## BaTiO3(010) (Amm2) with a KMgF3(110) (Pm-3m) overlayer, coincidence cell 2
r2SCAN+rVV10 results
W_sep: 2.21 J/m²
shortest film–substrate distance: 2.04 Å
interfacial dipole energy: 0.325 eV

## Ru(0001) on Y2SiO5(001) (X2 oxyorthosilicate structure)
r2SCAN+rVV10 results
remark: this method failed a lab check: a work of adhesion's change between two substrates
W_sep: 1.21 J/m²
adhesion work (no more than twice the surface energy of the metal): 1.21 J/m²
contact angle θ: 129 degrees

## Hf(10-10) (P63/mmc) with a RuO2(110) (P42/mnm) overlayer
r2SCAN+rVV10 results
W_sep: 7.20 J/m²
shortest film–substrate distance: 1.97 Å
contact potential difference (CPD): 1.62 eV

## Fm-3m SrF2(111) on R-3m Ge4As2Te7(0001)
r2SCAN+rVV10 results
W_sep: 0.267 J/m²
shortest film–substrate distance: 3.65 Å
interfacial dipole energy: 0.146 eV